Calculated properties

When Na(Hf) in monoclinic HfO2 (space group No. 14) (net spin 1 μB at charge 0 and 0 μB at charge -1, in a metastable form at charge -1) is calculated with HISS (remark: one vibration describes it poorly; such barriers missed their lab check, and real ones can be far lower), the Marcus barrier for electron capture in charge state 0 is 1.04 eV.